Calculated properties

HfTaSi2 (P4/mmm) / r2SCAN / formation energy -0.31 eV per atom